Calculated properties

aqueous [TiF(OH)2(H2O)3], octahedral, doublet
functional: B3LYP-D4/C-PCM with 12 explicit outer waters
mean bond length from Ti to F: 1.914 Å
mean bond length from Ti to hydroxide: 1.987 Å
mean bond length from Ti to water: 2.227 Å
number of hydrogen bonds donated to the outer waters: 8
number of hydrogen bonds accepted from the outer waters: 6